Calculated properties

r2SCAN shifted to the HSE06 gap predicts that K2TiH2F8 [P21/c, #14] has a direct absorption edge (α = 1 μm⁻¹) of 7.29 eV, a calculated absorption onset energy minus bandgap of 0.25 eV, a direct absorption edge (α = 10 μm⁻¹) of 7.54 eV, an absorption coefficient at 589 nm from direct transitions of 0.00 per μm and an ideal solar conversion efficiency of a 0.5 micron thick PV cell without phonon-assisted absorption of 0.0 %.
r2SCAN+rVV10 shifted to the HSE06 gap predicts that C10H14CuN4O12 [P-1, #2] has a direct absorption edge (α = 1 μm⁻¹) of 5.42 eV, a calculated absorption onset energy minus bandgap of 1.15 eV, a direct absorption edge (α = 10 μm⁻¹) of 5.79 eV, an absorption coefficient at 589 nm from direct transitions of 0.00 per μm and an ideal solar conversion efficiency of a 0.5 micron thick PV cell without phonon-assisted absorption of 0.0 %.
r2SCAN+rVV10 shifted to the HSE06 gap predicts that KGa3Cl8 [C2/m, #12] has a direct absorption edge (α = 1 μm⁻¹) of 5.14 eV, a calculated absorption onset energy minus bandgap of 0.09 eV, a direct absorption edge (α = 10 μm⁻¹) of 5.22 eV, an absorption coefficient at 589 nm from direct transitions of 0.00 per μm and an ideal solar conversion efficiency of a 0.5 micron thick PV cell without phonon-assisted absorption of 0.0 %.
r2SCAN shifted to the HSE06 gap predicts that K3AmSb2O6 [P-3m1, #164] has a direct absorption edge (α = 1 μm⁻¹) of 3.02 eV, a calculated absorption onset energy minus bandgap of 0.24 eV, a direct absorption edge (α = 10 μm⁻¹) of 3.07 eV, an absorption coefficient at 589 nm from direct transitions of 0.00 per μm and an ideal solar conversion efficiency of a 0.5 micron thick PV cell without phonon-assisted absorption of 2.0 %.
r2SCAN+rVV10 shifted to the HSE06 gap predicts that Fr3H2Br [P-3m1, #164] has a direct absorption edge (α = 1 μm⁻¹) of 3.46 eV, a calculated absorption onset energy minus bandgap of 0.19 eV, a direct absorption edge (α = 10 μm⁻¹) of 3.88 eV, an absorption coefficient at 589 nm from direct transitions of 0.00 per μm and an ideal solar conversion efficiency of a 0.5 micron thick PV cell without phonon-assisted absorption of 1.4 %.
r2SCAN+rVV10 shifted to the HSE06 gap predicts that C9H19BN4O5 [Cc, #9] has a direct absorption edge (α = 1 μm⁻¹) of 6.22 eV, a calculated absorption onset energy minus bandgap of 0.42 eV, a direct absorption edge (α = 10 μm⁻¹) of 8.68 eV, an absorption coefficient at 589 nm from direct transitions of 0.00 per μm and an ideal solar conversion efficiency of a 0.5 micron thick PV cell without phonon-assisted absorption of 0.0 %.
r2SCAN+rVV10 shifted to the HSE06 gap gives C10H12BN3O2 [Pc] a direct absorption edge (α = 1 μm⁻¹) of 3.97 eV, a calculated absorption onset energy minus bandgap of 0.00 eV, a direct absorption edge (α = 10 μm⁻¹) of 4.01 eV, an absorption coefficient at 589 nm from direct transitions of 0.00 per μm and an ideal solar conversion efficiency of a 0.5 micron thick PV cell without phonon-assisted absorption of 0.0 %.
r2SCAN+rVV10 shifted to the HSE06 gap gives TbErNCl3 [C2/m, #12] (remark: 4f levels left out) a direct absorption edge (α = 1 μm⁻¹) of 3.93 eV, a calculated absorption onset energy minus bandgap of 0.85 eV, a direct absorption edge (α = 10 μm⁻¹) of 4.66 eV, an absorption coefficient at 589 nm from direct transitions of 0.00 per μm and an ideal solar conversion efficiency of a 0.5 micron thick PV cell without phonon-assisted absorption of 0.1 %.
r2SCAN shifted to the HSE06 gap gives Al4GeS7 [Pmn21, #31] a direct absorption edge (α = 1 μm⁻¹) of 3.78 eV, a calculated absorption onset energy minus bandgap of 0.13 eV, a direct absorption edge (α = 10 μm⁻¹) of 3.95 eV, an absorption coefficient at 589 nm from direct transitions of 0.00 per μm and an ideal solar conversion efficiency of a 0.5 micron thick PV cell without phonon-assisted absorption of 0.4 %.
r2SCAN+rVV10 shifted to the HSE06 gap gives GdNHBr [P63mc, #186] a direct absorption edge (α = 1 μm⁻¹) of 5.27 eV, a calculated absorption onset energy minus bandgap of 0.09 eV, a direct absorption edge (α = 10 μm⁻¹) of 5.40 eV, an absorption coefficient at 589 nm from direct transitions of 0.00 per μm and an ideal solar conversion efficiency of a 0.5 micron thick PV cell without phonon-assisted absorption of 0.0 %.
r2SCAN shifted to the HSE06 gap predicts that Na2NpTiO6 [P4mm, #99] has a direct absorption edge (α = 1 μm⁻¹) of 4.09 eV, a calculated absorption onset energy minus bandgap of 0.63 eV, a direct absorption edge (α = 10 μm⁻¹) of 4.20 eV, an absorption coefficient at 589 nm from direct transitions of 0.00 per μm and an ideal solar conversion efficiency of a 0.5 micron thick PV cell without phonon-assisted absorption of 0.1 %.
r2SCAN shifted to the HSE06 gap predicts that LuYSi2O7 [C2, #5] has a direct absorption edge (α = 1 μm⁻¹) of 7.19 eV, a calculated absorption onset energy minus bandgap of 0.63 eV, a direct absorption edge (α = 10 μm⁻¹) of 7.77 eV, an absorption coefficient at 589 nm from direct transitions of 0.00 per μm and an ideal solar conversion efficiency of a 0.5 micron thick PV cell without phonon-assisted absorption of 0.0 %.
r2SCAN+rVV10 shifted to the HSE06 gap predicts that KTl4Cl5 [Immm] has a direct absorption edge (α = 1 μm⁻¹) of 3.43 eV, a calculated absorption onset energy minus bandgap of 0.05 eV, a direct absorption edge (α = 10 μm⁻¹) of 4.09 eV, an absorption coefficient at 589 nm from direct transitions of 0.00 per μm and an ideal solar conversion efficiency of a 0.5 micron thick PV cell without phonon-assisted absorption of 1.5 %.
r2SCAN+U shifted to the HSE06 gap gives Ba3Ti2VO8 [P-3m1, #164] a direct absorption edge (α = 1 μm⁻¹) of 3.20 eV, a calculated absorption onset energy minus bandgap of 0.24 eV, a direct absorption edge (α = 10 μm⁻¹) of 3.31 eV, an absorption coefficient at 589 nm from direct transitions of 0.00 per μm and an ideal solar conversion efficiency of a 0.5 micron thick PV cell without phonon-assisted absorption of 2.7 %.
r2SCAN shifted to the HSE06 gap gives ZnAlF5·2H2O [Imma, #74] a direct absorption edge (α = 1 μm⁻¹) of 7.89 eV, a calculated absorption onset energy minus bandgap of 0.31 eV, a direct absorption edge (α = 10 μm⁻¹) of 9.48 eV, an absorption coefficient at 589 nm from direct transitions of 0.00 per μm and an ideal solar conversion efficiency of a 0.5 micron thick PV cell without phonon-assisted absorption of 0.0 %.
r2SCAN+rVV10 shifted to the HSE06 gap gives Ag2HfBr6 [R-3, #148] a direct absorption edge (α = 1 μm⁻¹) of 3.75 eV, a calculated absorption onset energy minus bandgap of 0.14 eV, a direct absorption edge (α = 10 μm⁻¹) of 3.86 eV, an absorption coefficient at 589 nm from direct transitions of 0.00 per μm and an ideal solar conversion efficiency of a 0.5 micron thick PV cell without phonon-assisted absorption of 0.4 %.